Simulation summary

Formula; Symmetry; System; Method; Remark; Result; measured
magnesium scandium nitride (MgSc₅N₆); C2/m; -; PET-OMAD-S (machine-learned potential); -; mean atomic volume 11.1 Å³/atom; -
As1 In3 Sb2; C2/m; -; r²SCAN+D4; -; calculated bandgap energy 0.00 eV; -
roquesite (copper indium sulfide); -; Zr-for-Cu substitution (Zr_Cu), sublattice concentration 1/8; PET-OMat-S (machine-learned potential); -; substitution energy E_sub 0.28 eV; -
manganese hafnium fluoride (MnHfF₆); Fm-3m; neutral Mn antisite on the Hf site (Mn_Hf), supercell size: 32 atoms, reference: pure elements; HSE; doubtful: it includes the strain energy of another functional's geometry; E_f 7.90 eV; -
Ti-Rh compound TiRh₃; Pm-3m; Mo-for-Rh substitution (Mo_Rh), sublattice concentration 1/24; HSE; -; substitution energy E_sub 1.16 eV; -
BiTaO4; Cm; (010) surface, 7.9 Å film; SCAN; -; electron affinity 3.43 eV; -
barium lead chloride (BaPbCl₄); P4/mmm; neutral Cl vacancy defect (v_Cl), cell size N_atoms = 24; GGA-PBEsol; doubtful: the cell isn't fully relaxed; "total magnetization of the cell 0.481 Bohr magnetons; maximum local spin moment 0.051 Bohr magnetons"; -
YSc3In2N6; P-3m1; neutral N vacancy (next to 3 In and 3 Sc), 36-atom cell, from the pure elements; HSE; doubtful: it includes the strain energy of another functional's geometry; E_f 2.61 eV; -
AgSnBi; I4mm; -; r²SCAN; -; density of electronic states g(E) within roughly 0.2 eV on either side of the Fermi level 0.451 states/eV per atom; -
Hf3Zr2S5Se5; Cm; sheet, 1 layer; sX-LDA; -; calculated bandgap energy 1.09 eV; -
Ag-Cu compound AgCu₂; P-3m1; -; r²SCAN; -; calculated bandgap energy 0.00 eV; -
zirconium cobalt phosphide (ZrCo₂P₂); -; (100) slab, ≈7-Å-thick layer, indices in the ordered crystal's lattice basis; r²SCAN; -; net spin moment 0.37 μ_B/atom; -
sodium gallium iodide (Na₃GaI₄); I4/mmm; neutral Ga antisite on the Na site (Ga_Na) (site 1 of 2), supercell size: 32 atoms, reference: pure elements; vdW-DF-C09; doubtful: it includes the strain energy of another functional's geometry; E_f 1.93 eV; -
As1 Nb6 P7 Ta2; Amm2; W-for-Nb substitution (W_Nb) (site 4 of 4), sublattice concentration 1/12; HSE; -; calculated highest occupied to lowest unoccupied eigenvalue gap 0.000 eV; -
lead cadmium tin selenide (Pb₃CdSn₂Se₆); P1; neutral Cd antisite on the Pb site (Cd_Pb) (site 3 of 3), supercell size: 24 atoms, reference: pure elements; MS1; doubtful: it includes the strain energy of another functional's geometry; E_f 0.19 eV; -
antiperovskite tetramanganese nitride; -; -; HSE; -; maximum local spin moment 4.104 Bohr magnetons; ordered moment 3.7 μB (for Mn, 300 K, corner Mn site, neutron diffraction)